Computed values

Crystal, Space group, System, Functional, Remark, Result
Y2PdAs2(11-20) surface, "P63mc, no. 186", 8.5 Å thick layer, DFT-r2SCAN, doubtful: it includes the strain energy of another functional's geometry, surface energy σ 1.3 J/m^2
GaI2(100) surface, "C2, no. 5", 20.6 Å thick layer, r2SCAN+rVV10, -, calculated band-gap energy 2.7 eV
Sc2RhGa8, Cmmm, "Hf substituting for Sc, 1 in 6", PET-OMat-S (machine-learned potential), -, substitutional energy 0.5 eV
Ba2H3I, P-3m1, "(11-20) surface, 11.1 Å film", DFT-r2SCAN, -, IP 3.8 eV